Task: estimate the r²SCAN result for GaCaSr2N3 [P4/mmm, tetragonal] (+5.4% shear strain between [110] and [001]) (remark: doubtful).
Answer: wavenumber of the lowest-lying optical phonon at the Brillouin zone centre (negative if imaginary) 33.40 cm⁻¹

Task: estimate the PET-OMat-S (machine-learned potential) result for Nb2WTa2C5 [P3m1, trigonal].
Answer: wavenumber of the lowest-lying optical phonon at the Brillouin zone centre (negative if imaginary) 61.12 cm⁻¹

In the lab, TiO2 (rutile, P42/mnm) shows an electronic permittivity of 7.37 (weighted mean over directions).
Q: What does GGA-PBEsol give for titanium(IV) oxide [Pmmn, orthorhombic]?
A: The wavenumber of the lowest-lying optical phonon at the Brillouin zone centre (negative if imaginary) is 96.75 cm⁻¹ and the average electronic part of the relative permittivity is 5.510.

Task: estimate the GGA-PBEsol result for RuHf2N3 [I4/mmm, tetragonal].
Answer: wavenumber of the lowest-lying optical phonon at the Brillouin zone centre (negative if imaginary) 43.76 cm⁻¹

Task: estimate the GGA-PBEsol result for Gd3GaO [Pm-3m] (-1.2% uniaxial strain along [001]) (remark: not the ground state).
Answer: wavenumber of the lowest-lying optical phonon at the Brillouin zone centre (negative if imaginary) 95.27 cm⁻¹

Q: What does MACE-MPA-0 (machine-learned potential) give for RhMnTiSi [F-43m, cubic]?
A: The wavenumber of the lowest-lying optical phonon at the Brillouin zone centre (negative if imaginary) is 235.5 cm⁻¹.

Task: estimate the GGA-PBEsol result for Pt7Ni2 [P-31m] (+0.8% biaxial strain in the (11-20) plane).
Answer: wavenumber of the lowest-lying optical phonon at the Brillouin zone centre (negative if imaginary) 64.06 cm⁻¹

Q: What does PET-MAD-S 1.6 (machine-learned potential) give for C2GeSi9 [P3m1]?
A: The wavenumber of the lowest-lying optical phonon at the Brillouin zone centre (negative if imaginary) is 70.02 cm⁻¹.

Q: What does PET-MAD-S 1.6 (machine-learned potential) give for GaKSe2 [I4/mcm, tetragonal] (on the lattice of KGaPo2)?
A: The wavenumber of the lowest-lying optical phonon at the Brillouin zone centre (negative if imaginary) is -45.91 cm⁻¹.

Q: What does GGA-PBEsol give for Cd2BeTe3 [P3m1, trigonal] (+2.4% biaxial strain in the (0001) plane)?
A: The wavenumber of the lowest-lying optical phonon at the Brillouin zone centre (negative if imaginary) is 21.34 cm⁻¹.

Task: estimate the PET-OMat-S (machine-learned potential) result for AlIn4P3Sb2 [Imm2, orthorhombic].
Answer: wavenumber of the lowest-lying optical phonon at the Brillouin zone centre (negative if imaginary) 35.52 cm⁻¹

Task: estimate the HSE result for ScZrSi2Bi2 [P4mm].
Answer: wavenumber of the lowest-lying optical phonon at the Brillouin zone centre (negative if imaginary) 75.53 cm⁻¹

Task: estimate the HSE result for AlPtHfLi [F-43m, cubic].
Answer: wavenumber of the lowest-lying optical phonon at the Brillouin zone centre (negative if imaginary) 156.2 cm⁻¹

Q: What does r²SCAN give for Al4P2AsSb [Pmm2, orthorhombic] (at 1.5 GPa)?
A: The wavenumber of the lowest-lying optical phonon at the Brillouin zone centre (negative if imaginary) is 74.88 cm⁻¹, the average κ_L at 300 K is 39.94 W/mK and the average κ_L at 300 K (isotopically pure) is 40.63 W/mK.

Q: What does GGA-PBEsol give for Li2SrGeS2Se2 [C2, monoclinic] (-2% biaxial strain in the (001) plane)?
A: The wavenumber of the lowest-lying optical phonon at the Brillouin zone centre (negative if imaginary) is 80.82 cm⁻¹, the average electronic part of the relative permittivity is 5.772 and the orientationally averaged refractive index in the long-wavelength limit is 2.403.

Task: estimate the GGA-PBEsol result for Pb7MgSSe7 [P3m1, trigonal] (remark: doubtful: the cells may differ in a second way, such as a distortion that only some of them made, so their differences needn't come from the stated change).
Answer: wavenumber of the lowest-lying optical phonon at the Brillouin zone centre (negative if imaginary) 16.45 cm⁻¹

Q: What does vdW-DF-C09 give for ZrCdAg2S4 [I-42m, tetragonal]?
A: The wavenumber of the lowest-lying optical phonon at the Brillouin zone centre (negative if imaginary) is 17.11 cm⁻¹.

Task: estimate the HSE result for Ca2ScC3 [Immm].
Answer: wavenumber of the lowest-lying optical phonon at the Brillouin zone centre (negative if imaginary) 126.4 cm⁻¹

Task: estimate the r²SCAN+D3(BJ) result for TaS2 [P-3m1] (on the lattice of TaSe2).
Answer: wavenumber of the lowest-lying optical phonon at the Brillouin zone centre (negative if imaginary) 179.8 cm⁻¹

Task: estimate the DFT-LDA result for Ge2Y2S5 [P-3m1, trigonal] (on the lattice of Ge2Bi2S5).
Answer: wavenumber of the lowest-lying optical phonon at the Brillouin zone centre (negative if imaginary) -65.21 cm⁻¹

Task: estimate the HSE result for Sn2In7 [P-31m, trigonal] (-0.8% biaxial strain in the (11-20) plane).
Answer: wavenumber of the lowest-lying optical phonon at the Brillouin zone centre (negative if imaginary) 32.15 cm⁻¹

Q: What does r²SCAN+D3(BJ) give for ZrTiSe4 [P-3m1, trigonal]?
A: The wavenumber of the lowest-lying optical phonon at the Brillouin zone centre (negative if imaginary) is 27.62 cm⁻¹.

Q: What does r²SCAN give for CdHgZn2S4 [R3m] (-3% uniaxial strain along [11-20])?
A: The wavenumber of the lowest-lying optical phonon at the Brillouin zone centre (negative if imaginary) is 23.34 cm⁻¹.

Q: What does PBEsol0 give for Rb3BAs2 [C2/c] (at 3 GPa)?
A: The wavenumber of the lowest-lying optical phonon at the Brillouin zone centre (negative if imaginary) is 47.23 cm⁻¹.